crystal	space group	case	theory	remark	electron-wind coefficient K, the wind's effective charge times the resistivity (negative if pushed along the electron flow) (current along the jump) [μΩ cm]
elemental tantalum (Ta)	Im-3m, cubic	Sb solute–vacancy exchange jump into a neighboring Ta site, 2.86 Å jump with fractional vector 0.5, 0.5, 0.5	LAK + a wind-force scattering model	the same calculation in r2SCAN missed its lab check; its sign is often wrong in transition metals	98
AuAl	P21/m	jump of one host Au atom into a neighboring Au vacancy, 2.96 Å jump with fractional vector 0.38, -0.5, 0.04, from the 2e Au site whose nearest neighbor is Al at 2.61 Å to an equivalent one, cell with β = 92°	r²SCAN + a wind-force scattering model	this method missed its lab check	-268